Simulation summary

crystal, case, theory, remark, result
(101) surface of α-cristobalite SiO2 with a single-silanol density of 4.9 nm⁻², "O atom (in C2H8AlHfO3; bonded to H, Al and Hf) of the adsorbed product of the step Hf-O-H* + AlMe3 → Hf-O-AlMe2* + CH4 (earlier: HfCl4 binds at O-H and loses Cl as HCl, then H2O replaces the grafted group's Cl with OH, releasing HCl (three times)), coverage 0.61 per nm²", HSE06 ΔSCF on r²SCAN+rVV10 geometries, not checked against measurements; the product may have lower forms, O 1s chemical shift referenced to the oxygen atom bonded to 2 H in the free H2O molecule -1.10 eV
amorphous InGaZnO4, "O atom (bonded to 2 In and 2 Ga; 3.84 Å from the defect) at interstitial H (charge -1; as a hydroxyl; nearest metals Zn at 2.6 Å, Zn at 2.7 Å, In at 2.7 Å, In at 2.9 Å and Zn at 3.4 Å)", HSE06 on r²SCAN geometries, "such values missed their lab check; a learned potential made the glass; it may ionize in a larger cell; metals trap two of the electrons, and in HSE06 such forms are almost never as stable as charge +1", ¹⁷O quadrupole coupling constant (C_Q) 2.87 MHz
"pyridine adsorbed on hydroxylated wurtzite ZnO(10-10), with 3.0 terminal OH, 3.0 bridging OH and 3.0 H2O per nm²", "coverage 0.75 per nm², intact", RPBE-D3//r²SCAN+rVV10, not checked against measurements, binding energy to the surface (negative if bound) -0.60 eV
"substrate-free Hf0.5Zr0.5O2 film 5 cation layers thick, cut parallel to the (101) plane of the tetragonal P42/nmc crystal", "indexed on a 3.6 × 3.6 × 5.2 Å cell, Hf and Zr in alternate planes, with 3 NH3 taken up on each face per 45 Å² cell", r²SCAN+rVV10, the same calculation in HSE06 missed its lab check; it may have no barrier to the lower form; some molecules are loosely bound and turn easily; sensitive to the arrangement of H; only metastable; the k-mesh can miss a band edge, IE from the bulk valence band edge (higher-E_vac face) 6.00 eV; ionisation energy I from bulk E_v at the face with lower E_vac 5.64 eV
amorphous In-Zn oxide (In:Zn = 1:1), "O atom (bonded to 2 In and 2 Zn; 2.69 Å from the defect) at an O vacancy holding one H (charge -1; as H on metal; the missing O was bonded to 4 In; nearest metals In at 1.9 Å, In at 2.1 Å, In at 2.3 Å, In at 2.6 Å and Zn at 3.1 Å)", r2SCAN, "such values missed their lab check; a learned potential made the glass; it may ionize in a larger cell; metals trap two of the electrons, and in HSE06 such forms are almost never as stable as charge +1", ¹⁷O quadrupole coupling constant (C_Q) -3.30 MHz; asymmetry parameter η of the electric field gradient tensor 0.61
Si (silicon), "zinc–zinc complex (Zn_Si–Zn_Si), charge +1, spin 1/2, about C2h symmetry, nucleus: Si with 4 Si at 2.34 to 2.36 Å, 2.34 Å from the atom with the most spin, mean of 4 alike", DD-PBE0 on HSE06 geometries, probably depends on the cell's size; sensitive to the k-mesh; the isotropic part lacks core polarization, isotropic hyperfine interaction with the ²⁹Si nucleus 2.39 MHz; anisotropic HF interaction constant b for ²⁹Si (defined by A∥ = a + 2b) -1.81 MHz
GaN (gallium nitride), gallium-site iridium (Ir_Ga), r2SCAN, the spin is unsure, "local magnetic moment on the Ir atom in charge state -1, within its PAW sphere 1.80 μB"
reaction TaNCl* → TaN* + Cl* on N-terminated ε-TaN(10-11), -, RPBE//rev-vdW-DF2, -, E_a from the adsorbed reactant 0.61 eV
the aqueous cleavage of the Si-O bond of SiF3-OAs(OH)2 (a cluster model of arsenic-doped oxide) by F⁻, "3 further explicit waters, etchant at 1 mol/L, associative path", ωB97M-V/SMD//B3LYP-D4, this method missed its lab check, "electronic energy change on forming the reactant complex from the isolated reactants -52.6 kJ mol⁻¹; electronic energy of the first transition state (Si-F bond formation) relative to the separated reactants -53.2 kJ mol⁻¹; E_el(INT1, adduct) − E_el(separated reactants) -108.1 kJ mol⁻¹; ΔE‡_elec (separated reactants → TS2, Si–O bond formation) -85.4 kJ mol⁻¹; electronic energy of the adduct intermediate IM2 with respect to the separated reactants -112.4 kJ mol⁻¹; E(TS3) − E(separated reactants) for the step with 3 H transfers -67.8 kJ mol⁻¹"
"SiH⁺ + O dissociation channel of the isolated, rearranged Si(O)H⁺ ion", -, ωB97M-V//ωB97X-D3(BJ), not checked against measurements, dissociation energy (T = 0 K) 7.69 eV
(2×1)-reconstructed Si0.5Ge0.5(001) surface terminated with hydrogen except at the reaction site, "band of the antisymmetric Si-H stretch of SiH3 bonded to Si (4 modes per cell) at the reacting site after the step Si2H6(g) → SiH3* + SiH3* (at the two atoms of one dimer (bare Si and bare Si)), 2.5 nm² cell", PBEsol, not checked against measurements; the product may have lower forms, per-cell infrared absorption intensity for light polarized normal to the surface 14 km/mol
gas-phase ion-pair formation e⁻ + InEt3 → InEt2⁺ + C2H5⁻ + e⁻, -, ωB97M-V//ωB97X-D3(BJ), not checked against measurements, thermochemical threshold at 0 K 8.39 eV